CoSbTe (Pmn2<sub>1</sub>) / r²SCAN, from the optical spectrum / plasma frequency of the Drude term: 1.87 eV
GaSr (Pm-3m), wavelength: 633, thickness: 10 / r²SCAN, from the optical spectrum / plasma frequency of the Drude term: 5.79 eV
CuLi<sub>2</sub>Si<sub>2</sub> (I4<sub>1</sub>/amd), wavelength: 633, thickness: 10 / r²SCAN, from the optical spectrum / plasma frequency of the Drude term: 5.11 eV
RhMgSb (F-43m) / r²SCAN, from the optical spectrum / plasma frequency of the Drude term: 6.67 eV
RbKAu4 (Cmcm) / r²SCAN+rVV10, from the optical spectrum / plasma frequency of the Drude term: 4.53 eV
IrLiO<sub>3</sub> (R3c) / r²SCAN, from the optical spectrum / plasma frequency of the Drude term: 2.92 eV
InCu<sub>2</sub>Ba (R-3m), wavelength: 555, thickness: 10 / PBEsol, from the optical spectrum / plasma frequency of the Drude term: 4.89 eV
Nb<sub>2</sub>BaKO<sub>6</sub> (Fm-3m) / r²SCAN, from the optical spectrum / plasma frequency of the Drude term: 3.83 eV
Y<sub>3</sub>Li<sub>4</sub>Ge<sub>4</sub> (Immm) / r²SCAN, from the optical spectrum / plasma frequency of the Drude term: 2.81 eV
In<sub>3</sub>BaGe (I4mm) / r²SCAN, from the optical spectrum / plasma frequency of the Drude term: 4.05 eV
BaNi2Ge (Cmcm) / r²SCAN, from the optical spectrum / plasma frequency of the Drude term: 3.42 eV
ScHfTi2N4 (P4/mmm) / r²SCAN, from the optical spectrum / plasma frequency of the Drude term: 6.87 eV
Ir<sub>7</sub>Mg (Fm-3m) / r²SCAN, from the optical spectrum / plasma frequency of the Drude term: 7.49 eV
ReMoO<sub>6</sub> (P4/mmm) / r²SCAN, from the optical spectrum / plasma frequency of the Drude term: 4.69 eV
Mg<sub>3</sub>CaB<sub>4</sub> (P-6m2), wavelength: 633, thickness: 10 / PBEsol, from the optical spectrum / plasma frequency of the Drude term: 4.51 eV
BeW<sub>2</sub>B<sub>2</sub> (Immm) / r²SCAN, from the optical spectrum / plasma frequency of the Drude term: 6.04 eV